Task: estimate the HSE06 ΔSCF on r2SCAN+rVV10 geometries result for a surface Zn atom (bonded to 3 O, and to C of the adsorbate; 1.2 Å below the adsorbate-free surface's top heavy atom) beside intact adsorbed acetylacetone (enol) on hydroxylated wz-ZnO(0001) (5.6 μ-OH nm⁻²) (adsorbed at an areal density of 0.92/nm²) (remark: the slab has an unscreened polarization field; the slab's own field lowers the top's lines by roughly 0.2 eV against the substrate's; its calibration, in a metal, may not carry over; at best metastable, as a reacted form is lower; a bond of the surface opens).
Answer: Zn 2p3/2 BE (vs. E_vac of the adsorbate-free surface, one-point calibration to experiment) 1024.36 eV

Task: estimate the r2SCAN ΔSCF on r2SCAN+rVV10 geometries result for a Zn atom (bonded to 2 C, and to Hf of the surface) of intact adsorbed ZnEt2 on non-crystalline HfO2 carrying 6.7 fluorine atoms per nm² of surface (adsorbed at an areal density of 0.84/nm²) (remark: its lab check passed, but had no case like this; one small patch, and a learned potential made the glass; the surface is metastable, as it has a lower form; its calibration, in a metal, may not carry over; a bond of the surface opens).
Answer: Zn 2p3/2 BE (vs. E_vac of the adsorbate-free surface, one-point calibration to experiment) 1027.70 eV